NiCl2* dissociation to NiCl* and Cl* on the Ni/Si-terminated NiSi(111) surface at a preadsorbed H coverage of 2.6 nm⁻², in-plane cell area 1.16 nm²
functional: RPBE//rev-vdW-DF2
remark: the layer rearranges into a higher form than its reference, and a lower one may exist
reverse barrier referenced to the products adsorbed separately: 0.81 eV
Ea,app (from the gas-phase reactant): -2.22 eV
ΔEa,app (covered − clean), with gas-phase reference states: 0.54 eV

the reaction Al(CH3)3* → Al(CH3)2* + CH3* on Al-terminated RuAl(100) precovered with 1.9 dmbd per nm², 1.61 nm² cell, dmbd: 2,3-dimethylbutadiene
functional: r2SCAN+rVV10//rev-vdW-DF2
remark: the same calculation in rev-vdW-DF2 missed its lab check on clean surfaces' barriers; the program warned about an electronic state
reverse barrier referenced to the products adsorbed separately: 1.39 eV

the reaction N2H4* → 2 NH2* on Ir(211) precovered with 1.6 acac per nm², 1.82 nm² cell, acac: acetylacetonate
functional: r2SCAN+rVV10//rev-vdW-DF2
remark: the same calculation in rev-vdW-DF2 missed its lab check on clean surfaces' barriers; the layer has a lower arrangement that the search missed; the layer rearranges into a higher form than its reference, and a lower one may exist; the search may have missed a lower arrangement of the layer
reverse barrier referenced to the products adsorbed separately: 2.71 eV

the reaction SiH2Cl2* → SiH2Cl* + Cl* on Si-terminated TaSi2(10-12) precovered with 9.2 Cl per nm², 1.53 nm² cell
functional: r2SCAN+rVV10//rev-vdW-DF2
remark: the same calculation in rev-vdW-DF2 missed its lab check on clean surfaces' barriers; the surface itself rearranges; the layer rearranges into a higher form than its reference, and a lower one may exist; an adsorbed state may be short-lived; the layer has a lower arrangement that the search missed; counts from the reactant's rearranged layer; the top may be too high, as its layer is in a higher form than the reactant's; may include a further rebuilding of the surface; the layer is metastable; only an estimate, as no saddle converged
reverse barrier referenced to the products adsorbed separately: 1.52 eV

the reaction SiH3CH3* → CH3* + SiH3* on Si-terminated Mo3Si(110) precovered with 7.4 Br per nm², 1.35 nm² cell
functional: optB88-vdW//rev-vdW-DF2
remark: the same calculation in rev-vdW-DF2 missed its lab check on clean surfaces' barriers; the layer rearranges into a higher form than its reference, and a lower one may exist; an adsorbed state may be short-lived
reverse barrier referenced to the products adsorbed separately: 0.19 eV

CH3CH2OH* → CH2CH2OH* + H* on Rh(111) with 2.5 nm⁻² of preadsorbed N,N'-dimethylacetamidinate, 1.57 nm² cell, Me-amd: N,N'-dimethylacetamidinate
functional: RPBE//rev-vdW-DF2
reverse barrier referenced to the products adsorbed separately: 0.34 eV

the reaction Si3H8* + Cl* → SiH3SiH2SiH2* + HCl* on Ni-terminated δ-Ni2Si(100) (axes b < a < c) precovered with 5.7 Cl per nm², 1.05 nm² cell
functional: r2SCAN+rVV10//rev-vdW-DF2
remark: the same calculation in rev-vdW-DF2 missed its lab check on clean surfaces' barriers; an adsorbed state may be short-lived; an adsorbate has partly split; the barrier may be too high, as the path starts above the reactants' lowest state; the layer rearranges into a higher form than its reference, and a lower one may exist; close to its periodic image, so may depend on the cell's size
reverse barrier referenced to the products adsorbed separately: 1.80 eV

dissociation of adsorbed H2 into 2 H adatoms on Mo(321) with (CH3)3CN preadsorbed at 3.0 nm⁻², in-plane cell area 1.67 nm²
functional: optB88-vdW//rev-vdW-DF2
remark: the same calculation in rev-vdW-DF2 missed its lab check on clean surfaces' barriers; the layer has a lower arrangement that the search missed; the layer rearranges into a higher form than its reference, and a lower one may exist; the search may have missed a lower arrangement of the layer
reverse barrier referenced to the products adsorbed separately: 1.55 eV
Ea,app (from the gas-phase reactant): -0.14 eV

reaction HI* → H* + I* on Ru(0001) precovered with 2.5 acac per nm², 1.59 nm² cell, acac: acetylacetonate
functional: RPBE//rev-vdW-DF2
remark: the layer rearranges into a higher form than its reference, and a lower one may exist; a lower path, on which other bonds change too, may exist; the saddle is mainly another motion than the bond's breaking
reverse barrier referenced to the products adsorbed separately: 3.02 eV

Si3H8* → SiH3SiH2* + SiH3* step on a mixed Co/Si-terminated CoSi(100) slab carrying 2.6 co-adsorbed acac per nm², 1.56 nm² cell, acac: acetylacetonate
functional: RPBE//rev-vdW-DF2
reverse barrier referenced to the products adsorbed separately: 0.86 eV
Ea,app (from the gas-phase reactant): 0.81 eV

reaction Si3H8* → SiH3SiH2* + SiH3* on Si-terminated CoSi2(111) precovered with 2.7 Me-amd per nm², 1.49 nm² cell, Me-amd: N,N'-dimethylacetamidinate
functional: rev-vdW-DF2
remark: this method missed its lab check on clean surfaces' barriers; the layer rearranges into a higher form than its reference, and a lower one may exist; the layer has a lower arrangement that the search missed; the barrier may be too high, as the path starts above the reactants' lowest state
reverse barrier referenced to the products adsorbed separately: 2.59 eV

dissociation of adsorbed Ir(CO) into adsorbed Ir and adsorbed CO on Al/Ir-terminated IrAl(110) precovered with 6.8 Al(CH3)/nm², in-plane cell area 1.02 nm²
functional: RPBE//rev-vdW-DF2
remark: the layer rearranges into a higher form than its reference, and a lower one may exist; the barrier may be too high, as the path starts above the reactants' lowest state
reverse barrier referenced to the products adsorbed separately: 1.11 eV

Si2H6* → 2 SiH3* at the Si-terminated tetragonal MoSi2(112) surface covered beforehand by 19.4 Mo per square nanometre, in-plane cell area 1.24 nm²
functional: r2SCAN+rVV10//rev-vdW-DF2
remark: the same calculation in rev-vdW-DF2 missed its lab check on clean surfaces' barriers; the surface itself rearranges; an adsorbed state may be short-lived; the layer rearranges into a lower form than its reference; the path may rise further; only an estimate, as no saddle converged; further bonds break past the saddle
reverse barrier referenced to the products adsorbed separately: 2.70 eV

the reaction HCN* → CH* + N* on Al/Sc-terminated Al3Sc(111) precovered with 12.1 N per nm², 1.16 nm² cell
functional: rev-vdW-DF2
remark: this method missed its lab check on clean surfaces' barriers; the surface itself rearranges; the layer rearranges into a higher form than its reference, and a lower one may exist; the layer rearranges into a lower form than its reference; the layer has a lower arrangement that the search missed; may include a further rebuilding of the surface
reverse barrier referenced to the products adsorbed separately: 2.46 eV

reaction Ta(N(CH3)2)2* → Ta(N(CH3)2)* + N(CH3)2* on Al-terminated Al3Ta(110) precovered with 17.2 Al per nm², in-plane cell area 1.4 nm²
functional: RPBE//rev-vdW-DF2
remark: the surface itself rearranges; an adsorbed state may be short-lived; a lower path, on which other bonds change too, may exist
reverse barrier referenced to the products adsorbed separately: 1.00 eV

Si3H8(ads) → SiH3SiH2SiH2(ads) + H(ads) on C54 TiSi2(111) (Si termination, CH3CH(CH3)O precoverage 4.4 nm⁻²), in-plane cell area 1.36 nm²
functional: optB88-vdW//rev-vdW-DF2
remark: the same calculation in rev-vdW-DF2 missed its lab check on clean surfaces' barriers; the surface itself rearranges; the layer rearranges into a higher form than its reference, and a lower one may exist; the layer has a lower arrangement that the search missed; the saddle has no imaginary mode on a rigid slab; counts from the reactant's rearranged layer; the top may be too high, as its layer is in a higher form than the reactant's; the search may have missed a lower arrangement of the layer; the barrier may be too low, as DFT didn't follow the whole path
reverse barrier referenced to the products adsorbed separately: 1.86 eV